Calculated properties

crystal & space group & case & functional & remark & result \\
\hline
Ga vacancy near the interface of Al2O3 on GaN(0001) & - & 0.8 Å into the GaN from interface 1, the Ga face, (0001), of GaN against Al2O3, at a site bonded to 3 N + 1 O, Fermi level at the VBM of GaN, against α-Ga & HSE06 hybrid DFT & one site in one model; a broken-symmetry spin state; a hybrid's energy for a metal is a doubtful reference; not checked against measurements & formation energy (q = 0) 7.39 eV \\
Ti at the Σ13 (320) symmetric tilt grain boundary about [001] in fcc Cu & - & areal solute density 1/0.69 nm⁻² & GGA-PBEsol & only its sign in r2SCAN was checked against measurements & change in ideal work of separation per segregant atom, Rice-Wang thermodynamic model, segregant at its most favourable site on either fracture surface (negative if embrittling) 0.30 eV \\
loss of one F atom from adsorbed RuOF to the Ru(0001) surface, leaving RuO* and F*, at a zinc precoverage of 13.8 atoms per nm² & - & supercell area of 1.02 nm² & harmonic transition-state theory on rev-vdW-DF2 & this method missed its lab check on clean surfaces' barriers & log10 of the rate constant of the forward reaction in s⁻¹ at 200 °C 11.0; log10 of the rate constant of the forward reaction in s⁻¹ at 300 °C 11.3; log10 of the rate constant of the forward reaction in s⁻¹ at 400 °C 11.6 \\
aqueous equilibrium [Sc(H2O)7]³⁺ + NH3 ⇌ [Sc(NH3)(H2O)7]³⁺ & - & - & DLPNO-CCSD(T)/CBS//B3LYP-D4 plus ωB97M-V/SMD solvation with no outer waters & the same calculation in ωB97M-V/SMD missed its lab check; the method's mean absolute error on like measurements is 9.5 log units & binding constant expressed as log10 K at 25 °C 1.1 \\
gaseous CrI3 & - & name: chromium triiodide & binary-encounter-Bethe (BEB) theory on Hartree-Fock orbitals with an ωB97M-V threshold & not checked against measurements; its ionization threshold is unsure; Hartree-Fock's electronic state may differ from DFT's & peak total electron-impact ionisation cross-section 18.0 Å²; energy of the electron-impact ionisation cross-section maximum 56 eV \\
α-Al2O3 & R-3c & P on Al's site, net spin 0 μB at charge 0 and 1 μB at charge -1 & r2SCAN meta-GGA & such energies were too low in their lab check & vertical optical ionization energy, electron to the conduction band, initial charge state -1 4.24 eV; vertical luminescence energy for valence-band hole capture, initial defect charge -1 2.91 eV \\
Ag-on-Al substitutional defect at a CsCl-type RuAl Σ5 (310)[001] symmetric tilt CSL boundary & - & GB solute coverage = 3.55 atoms nm⁻² & PBEsol + Landauer transport & the same calculation in r2SCAN missed its lab check on pure metals' clean boundaries; the functionals differ widely on the added resistance; may not be converged & additional specific resistance due to the solute 0.13 fΩ m²; area-specific resistance 2.37 fΩ m²; average electron reflection coefficient 75.7 %; area-normalized Landauer conductance 0.3190 ×10¹⁵ S/m² \\
a-InZnO (In:Zn = 1:2) & - & O atom (bonded to 1 In and 3 Zn; to 1 In and 2 Zn without the defect; 3.51 Å from the defect) at interstitial H (charge -1; as a hydroxyl; nearest metals Zn at 2.5 Å, Zn at 2.5 Å, In at 2.5 Å, Zn at 2.6 Å and Zn at 2.8 Å) & HSE06 on r2SCAN geometries & such values missed their lab check; a learned potential made the glass; metals trap two of the electrons, and in HSE06 such forms are almost never as stable as charge +1 & ¹⁷O quadrupole coupling C_Q (eQV_zz/h) 1.66 MHz \\